Simulation summary

| Formula | Space group | System | Functional | Remark | Result |
|---|---|---|---|---|---|
| BaAg$_2$BSe$_4$(100) slab | No. 121 | d$_{slab}$ = 6.8 Å | HSE06 | - | work function φ 5.41 eV |
| HgZnSeTe | No. 115 | Ga substituting for Zn (next to 4 Se), 1 out of 8 | AM05 | - | theoretical energy separation between the highest filled and lowest empty states 0.000 eV |
| HfTiPd$_4$Al$_2$(11$\bar{2}$0) slab | No. 187 | d$_{slab}$ = 10.6 Å | HSE06 | - | electronic density of states near the Fermi level (within about 0.2 eV) 0.480 states/eV per atom |
| WMo$_2$O$_6$ | No. 136 | - | r²SCAN+rVV10 | - | V/N 10.9 Å^3/atom |
| BaAsF | Cmcm | - | PBEsol | - | heat of formation -2.37 eV per atom |
| Y$_3$ScAl$_4$O$_{12}$ | No. 6 | - | rMS-RPBEl | - | electron effective mass m* 4.51 mₑ |
| Pt$_2$Ni(001) slab | No. 139 | d$_{slab}$ = 22.0 Å | HSE06 | doubtful | work function φ 5.65 eV |
| U2Co2In | P4/mbm | (100) surface, 3.7 Å film | LDA | - | electronic density of states near the Fermi level (within about 0.2 eV) 2.233 states/eV per atom |
| Cs$_2$MnSnTe$_4$(001) slab | No. 70 | d$_{slab}$ = 19.0 Å | PBEsol | - | surface energy γ 0.11 J m⁻² |
| GdLa2O3 | P-3m1 | (10-10) surface, 6.1 Å film | PBEsol | - | electronic density of states near the Fermi level (within about 0.2 eV) 0.599 states/eV per atom; spin polarisation of the electronic states near the Fermi level -17.29 % |
| ZrTiAs$_2$Se$_2$ | No. 44 | - | LDA | - | electronic density of states near the Fermi level (within about 0.4 eV) 0.235 states/eV per atom |
| Ti$_3$Cu$_2$O | No. 213 | Mn substituting for Cu, 1 out of 8 | TM | - | electronic density of states near the Fermi level (within about 0.4 eV) 0.924 states/eV per atom; spin polarisation of the electronic states near the Fermi level 2.36 %; total spin magnetic moment of the cell 0.632 μB; largest atomic spin magnetic moment 2.804 μB |
| Ba$_4$SrGaAl$_5$ | No. 187 | neutral Al-on-Ba antisite defect (14-fold site), supercell of 44 atoms | r²SCAN+SOC | - | electronic density of states near the Fermi level (within about 0.4 eV) 0.584 states/eV per atom |
| tetragonal CaWO$_4$ | - | Mg substituting for Ca, 10% Mg doping | HSE06 | - | theoretical maximum bandgap in the neighbourhood of the Fermi energy 5.715 eV; theoretical energy separation between the highest filled and lowest empty states 5.715 eV |
| InScO$_3$(11$\bar{2}$0) slab | No. 194 | d$_{slab}$ = 5.1 Å | PBEsol | - | VBM depth below vacuum 5.35 eV |
| Zr2Co3Si4 | Cmce | - | PBEsol | - | V/N 13.1 Å^3/atom |
| CuZn2Al | I4/mmm | neutral Zn vacancy, 36-atom cell | r2SCAN | - | mean radial displacement of the defect's first coordination shell (positive outward) -0.038 Å; maximum displacement of a host atom from its unrelaxed position 0.097 Å |
| CaScTaIr$_2$ | No. 119 | - | PBEsol | - | K$_0$ 135 GPa |
| SmOF(001) slab | No. 62 | d$_{slab}$ = 10.2 Å | PBEsol | - | theoretical band gap E$_g$ 0.00 eV |
| NiMoO$_4$(110) slab | No. 63 | d$_{slab}$ = 4.7 Å | HISS | - | VBM depth below vacuum 9.23 eV |
| Y$_2$PbTe$_4$ | No. 2 | neutral Te vacancy defect (5-fold site), 35-site supercell, all Δμ = 0 relative to the elemental phases | LDA | doubtful: it includes the strain energy of another functional's geometry | formation energy E$_f$ 2.99 eV |
| La$_2$Pd$_3$IrSn$_4$ | No. 21 | In substituting for Pd (4-fold site), 1 out of 9 | GAM | - | electronic density of states near the Fermi level (within about 0.4 eV) 0.667 states/eV per atom |
| MnCo$_2$Ni$_{12}$ | No. 12 | - | MEAM (force field) | - | K$_0$ 191 GPa |
| U2RhSi3 | P6/mmm | - | r2SCAN | - | electronic density of states near the Fermi level (within about 0.4 eV) 0.942 states/eV per atom; spin polarisation of the electronic states near the Fermi level 58.60 %; largest atomic spin magnetic moment 2.235 μB |